DFT results

ScTeBr (space group C2/m, No. 12) / BEEF-vdW / hole mass (harmonic mean over directions): 0.702 m_e